Simulation summary

[r2SCAN+rVV10] LaOs₂GeSi (space group I4mm): field gradient Vzz at La = -20.14 10²¹ V/m², asymmetry η of the gradient at La = 0.00, frequency of ¹³⁹La's highest NQR line = 21.49 MHz